Simulation summary

* OH-terminated amorphous SiO$_2$ (4.1 OH nm⁻²), Sb atom (in C2H6NSb; bonded to N, and to 2 O of the surface) of the adsorbed product of the step O-H* + O-Sb(NMe2)2* → (O)2Sb(NMe2)* + HNMe2 (earlier: Sb(NMe2)3 binds at O-H and loses NMe2 as HNMe2), areal coverage of 0.69 per square nanometer: PBEsol ΔSCF on r2SCAN+rVV10 geometries (remark: not checked against measurements; one small patch, and a learned potential made the glass; the surface is metastable, as it has a lower form; the product may have lower forms; less sure, as electrons probably drifted into a level that the hole pulls down) core-level Sb 3d5/2 binding-energy shift (relative to Sb bonded to 3 N in gaseous Sb(NMe2)3) 1.21 eV